Simulation summary

According to r²SCAN+rVV10, monoclinic Ag2Au3S3 (C2, no. 5) has a field gradient Vzz (Ag) of -6.67 ×10²¹ V/m².
According to r²SCAN with spin–orbit coupling, tetragonal MnPd4PtAs (P4/mmm, no. 123) has an orbital moments (spins along c, Mn) of 0.023 μB, an orbital moments (spins along c, Pt) of 0.009 μB, an orbital moments (spins along a, Mn) of 0.019 μB and an orbital moments (spins along a, Pt) of 0.015 μB.
According to r²SCAN+rVV10, the 197Au Mössbauer spectrum of AuIn2Se4 (I-4) has a quadrupole splitting (Au) of -0.16 mm/s, a field gradient Vzz (Au) of -1.53 ×10²¹ V/m² and a field gradient's asymmetry (Au) of 0.00.
At the r²SCAN+rVV10 level, 197Au Mössbauer spectroscopy of tetragonal Ba2Ag3AuBi4 (P-4m2, no. 115) shows a quadrupole splitting (Au) of -0.25 mm/s, a field gradient Vzz (Au) of -2.37 ×10²¹ V/m² and a field gradient's asymmetry (Au) of 0.00.
At the DFT (r2SCAN) level, Sc5O2 (C2/c) shows a field gradient Vzz (O) of -0.52 ×10²¹ V/m², a field gradient's asymmetry (O) of 0.62, a quadrupole coupling size (O) of 0.322 MHz and a highest NQR line (O) of 0.091 MHz.
At the r²SCAN+rVV10 level, monoclinic Tl2MgPaSe4 (P2/m, no. 10) shows a mean Bader charge (Tl) of 0.56 e, a mean Bader charge (Mg) of 1.68 e, a mean Bader charge (Pa) of 2.08 e and a mean Bader charge (Se) of -1.22 e.
At the DFT (r2SCAN) level, orthorhombic Ti2FeB2 (Cmmm, no. 65) shows a magnon bandwidth of 369 meV.
At the r²SCAN with spin–orbit coupling level, Fe6NiRh5 (Immm) shows a magnetic anisotropy constant of 0.028 MJ/m³ and a magnetic anisotropy energy of 0.0039 meV per magnetic atom.
At the r²SCAN with HSE06 band edges level, interstitial W in Lu2WO6 (P212121) (remark: further charges may be stable; From another starting structure this defect rearranged the whole cell, so a lower form exists, its energies are upper limits, and its levels may be wrong) shows a zero phonon line (hole capture at charge +2) of 2.56 eV, a relaxation energy (hole capture at charge +2) of 0.89 eV, a mean phonon energy (hole capture at charge +2) of 54 meV, an emission peak if radiative (hole capture at charge +2) of 1.67 eV and an emission width at 300 K (hole capture at charge +2) of 0.59 eV.
At the DFT (r2SCAN) level, tetragonal MgPt2Ga (I4/mmm, no. 139) shows a field gradient Vzz (Pt) of 15.5 ×10²¹ V/m² and a field gradient's asymmetry (Pt) of 0.00.
According to r²SCAN with HSE06 band edges, Cl_O in orthorhombic Ca2SnO4 (calcium orthostannate) (Pbam, no. 55) (4g site at (0.23, 0.05, 0), under growth conditions most favorable to the defect) has a formation energy with Fermi level in mid gap of 0.86 eV.
According to DFT (r2SCAN), BaMg2IrAl (P4/mmm) has a nearest neighbours (Ir–Al) of 2.42 Å, a nearest neighbours (Mg–Ir) of 2.56 Å and a nearest neighbours (Ba–Mg) of 3.52 Å.
At the HSE06 with spin–orbit coupling level, the GaP1−xSbx (x = 0.375)/Ge1−xSnx (x = 0.03125) heterojunction grown on Ge(110) (remark: this method failed a lab check: barrier for electrons) shows an electron barrier from the first layer into the second of -0.390 eV.
At the DFT (r2SCAN) level, monoclinic Ce2PuN2Se2 (C2/m, no. 12) shows a formation energy with spin-orbit coupling of -1.962 eV/atom and a states at Fermi level with spin-orbit coupling of 0.50 per eV per atom.
According to r²SCAN+rVV10, InGaAsP (R3m) has a rms displacement at 298 K (In, c) of 0.104 Å, a rms displacement at 298 K (In, perpendicular to c) of 0.115 Å, a rms displacement at 298 K (Ga, c) of 0.098 Å, a rms displacement at 298 K (Ga, perpendicular to c) of 0.097 Å, a rms displacement at 298 K (As, c) of 0.094 Å and a rms displacement at 298 K (As, perpendicular to c) of 0.109 Å.
According to r²SCAN with HSE06 band edges, Si_V in brannerite-type zinc metavanadate (C2/m, no. 12) has a transition level above valence band (0/-1) of 1.29 eV and a transition level below conduction band (0/-1) of 2.52 eV.
According to HSE06 with spin–orbit coupling, valence-band holes in rhombohedral SnS2 (tin disulfide) (R-3m, no. 166) has a Seebeck coefficient at 600 K (doping 1e+18 per cm³) of 797 μV/K, a Seebeck coefficient at 600 K (doping 1e+19 per cm³) of 599 μV/K, a Seebeck coefficient at 600 K (doping 1e+20 per cm³) of 401 μV/K and a Seebeck coefficient at 600 K (doping 1e+21 per cm³) of 207 μV/K.
According to r²SCAN+rVV10, TaN(11-20) (P-62m) with a TiC(100) overlayer has a work of separation of 1.07 J/m² and a contact potential of -0.43 eV.
At the r²SCAN with HSE06's shift level, amorphous Te-Sb-Ge (36 at.% Sb and 8 at.% Ge, balance Te) (remark: a learned potential made the glass; this method failed a lab check: Tauc gap, between like materials) shows a computed Tauc gap of 0.650 eV.
At the r²SCAN with spin–orbit coupling level, rhombohedral Rb3Na3MnBr8 (R-3m, no. 166) shows an orbital moments (spins along c, Mn) of 0.012 μB and an orbital moments (spins along a, Mn) of 0.012 μB.
At the DFT (r2SCAN) level, tetragonal VPdAu (I4mm, no. 107) shows a Neel temperature of 431 K and a slowest magnon speed of 39 km/s.
According to HSE06 with spin–orbit coupling, holes in Ca3Pb (Pm-3m) has a Seebeck coefficient at 600 K (doping 1e+18 per cm³) of -40 μV/K, a Seebeck coefficient at 600 K (doping 1e+19 per cm³) of -39 μV/K, a Seebeck coefficient at 600 K (doping 1e+20 per cm³) of -23 μV/K and a Seebeck coefficient at 600 K (doping 1e+21 per cm³) of 70 μV/K.
At the DFT (r2SCAN) level, hexagonal Mg3Ir (P63/mmc, no. 194) shows a field gradient Vzz (Ir) of -3.46 ×10²¹ V/m², a field gradient's asymmetry (Ir) of 0.00, a quadrupole coupling size (Ir) of 68.2 MHz and a highest NQR line (Ir) of 34.1 MHz.
At the r²SCAN with spin–orbit coupling level, valence-band holes in tetragonal HfGeTe (P4/nmm, no. 129) (remark: The undoped crystal's own electrons and holes change the coefficient by 10 μV/K or more up to 10²¹ per cm³ at 300 K, up to 10²¹ at 600 K and up to 10²¹ at 900 K, and the second set's often at heavier doping and lower temperature too. Those values, of which some even have their sign reversed, hang on the overlap, and on giving electrons and holes the same relaxation time. r2SCAN can close a real gap. HSE06 gives these bands no gap) shows a Seebeck coefficient at 600 K (doping 1e+20 per cm³) of -5 μV/K and a Seebeck coefficient at 600 K (doping 1e+21 per cm³) of 1 μV/K.